We ran LAK on r2SCAN geometries on a Zn atom (with a share of the trapped electrons; neighbours O at 1.89 and 1.95 Å; nearest metal Ga at 2.34 Å; 2.74 Å from the defect) at interstitial H (charge -1; as a hydroxyl; nearest metals Ga at 2.4 Å, Zn at 2.5 Å, Ga at 2.5 Å, Zn at 2.7 Å and Zn at 2.8 Å) in amorphous InGaZnO₄ cooled from the melt at 3 K/ps (remark: such values missed their lab check; a learned potential made the glass; it may ionize in a larger cell; metals trap two of the electrons, and in HSE06 such forms are almost never as stable as charge +1; includes a lasting rearrangement of the glass) and found that its QCC C_Q for Zn-67 is 48.2 MHz and its quadrupolar asymmetry is 0.75.
When a Zn atom (bonded to 4 O; 2.96 Å from the defect) at an O vacancy (charge +2; the missing O was bonded to 1 In, 1 Ga and 2 Zn; nearest metals Zn at 2.0 Å, Ga at 2.1 Å, In at 2.3 Å, Zn at 2.8 Å and Zn at 3.0 Å) in non-crystalline In–Ga–Zn oxide with [In]:[Ga]:[Zn] = 5:1:6 is calculated with DFT (r2SCAN) (remark: such values missed their lab check; a learned potential made the glass), the QCC C_Q for Zn-67 is 20.6 MHz and the quadrupolar asymmetry is 0.62.
When a Zn atom (bonded to 5 O at 1.97 to 2.36 Å) in non-crystalline In–Ga–Zn oxide with [In]:[Ga]:[Zn] = 1:1:4 (melt-quench model no. 4, without defects) is calculated with r2SCAN with semicore states (remark: such values missed their lab check; a learned potential made the glass), the QCC C_Q for Zn-67 is 27.3 MHz.
We ran DFT (r2SCAN) on a Zn atom (bonded to 4 O at 1.96 to 2.08 Å) in non-crystalline In–Ga–Zn oxide with [In]:[Ga]:[Zn] = 3:1:2 (melt-quench model no. 1, without defects) (remark: such values missed their lab check; a learned potential made the glass) and found that its QCC C_Q for Zn-67 is 19.0 MHz and its quadrupolar asymmetry is 0.54.
We ran LAK on r2SCAN geometries on a Zn atom (bonded to 5 O; 3.42 Å from the defect) at an O vacancy holding two H (charge 0; as two H on metals; the missing O was bonded to 1 In and 3 Zn; nearest metals Zn at 1.9 Å, Zn at 2.1 Å, Zn at 2.2 Å, In at 2.3 Å and Zn at 3.0 Å) in amorphous InZnO_x (In/Zn = 1/3) (remark: such values missed their lab check; a learned potential made the glass) and found that its QCC C_Q for Zn-67 is 20.8 MHz.
When a Zn atom (bonded to 4 O; 2.57 Å from the defect) at interstitial H (charge -1; as a hydroxyl; nearest metals Ga at 2.3 Å, Zn at 2.6 Å, Ga at 2.7 Å, Zn at 2.9 Å and Zn at 3.3 Å) in non-crystalline In–Ga–Zn oxide with [In]:[Ga]:[Zn] = 1:3:2 is calculated with LAK on r2SCAN geometries (remark: such values missed their lab check; a learned potential made the glass; metals trap two of the electrons, and in HSE06 such forms are almost never as stable as charge +1), the QCC C_Q for Zn-67 is 14.0 MHz.
When a Zn atom (bonded to 4 O; 2.99 Å from the defect) at interstitial H (charge -1; as H on metal; nearest metals Zn at 1.7 Å, Zn at 1.7 Å, Ga at 2.5 Å, Zn at 3.0 Å and Ga at 3.2 Å) in non-crystalline In–Ga–Zn oxide with [In]:[Ga]:[Zn] = 1:1:2 is calculated with DFT (r2SCAN) (remark: such values missed their lab check; a learned potential made the glass; usually not the lowest form at this charge), the QCC C_Q for Zn-67 is 23.9 MHz and the quadrupolar asymmetry is 0.46.
We ran LAK on r2SCAN geometries on a Zn atom (bonded to 4 O at 1.91 to 2.03 Å) (the highest in coupling of 3 such) in amorphous InZnO_x (In/Zn = 1/1) (melt-quench model no. 1, without defects) (remark: such values missed their lab check; a learned potential made the glass; the sign means little, as η is near 1) and found that its QCC C_Q for Zn-67 is 15.8 MHz.
When a Zn atom (bonded to 4 O at 1.90 to 2.15 Å) in amorphous InZnO_x (In/Zn = 1/2) (melt-quench model no. 2, without defects) is calculated with DFT (r2SCAN) (remark: such values missed their lab check; a learned potential made the glass), the QCC C_Q for Zn-67 is 25.8 MHz and the quadrupolar asymmetry is 0.80.
We ran HSE06 on r2SCAN geometries on a Zn atom (bonded to 5 O; 2.64 Å from the defect) at interstitial H (charge +1; as a hydroxyl; nearest metals Zn at 2.3 Å, In at 2.6 Å, In at 2.6 Å, Zn at 2.6 Å and In at 3.0 Å) in non-crystalline In–Ga–Zn oxide with [In]:[Ga]:[Zn] = 4:2:3 (remark: such values missed their lab check; a learned potential made the glass; the structure isn't a minimum in HSE06; includes a lasting rearrangement of the glass) and found that its QCC C_Q for Zn-67 is 24.1 MHz.
We ran DFT (r2SCAN) on a Zn atom (bonded to 4 O at 1.90 to 2.06 Å) (the lower in coupling of 2 such) in amorphous GaZnO_x (Ga/Zn = 1/5) (melt-quench model no. 1, without defects) (remark: such values missed their lab check; a learned potential made the glass) and found that its QCC C_Q for Zn-67 is -24.7 MHz and its quadrupolar asymmetry is 0.06.
We ran DFT (r2SCAN) on a Zn atom (bonded to 4 O; 3.19 Å from the defect) at an O vacancy holding one H (charge -1; as H on metal; the missing O was bonded to 2 In and 1 Ga; nearest metals In at 1.9 Å, Ga at 2.1 Å, In at 2.3 Å, Zn at 2.7 Å and Zn at 3.2 Å) in non-crystalline In–Ga–Zn oxide with [In]:[Ga]:[Zn] = 2:1:1 (remark: such values missed their lab check; a learned potential made the glass; it may ionize in a larger cell; metals trap two of the electrons, and in HSE06 such forms are almost never as stable as charge +1) and found that its QCC C_Q for Zn-67 is 32.6 MHz and its quadrupolar asymmetry is 0.31.